When CrAlNiO4 (P4122) is calculated with r²SCAN+U, the electron mass (in the ab plane) is 2.0 m_e and the electron mass (along c) is 1.8 m_e.
When IrFe2Cr (I-4m2) is calculated with DFT-r2SCAN, the net magnetic moment is 0.8 μB/atom.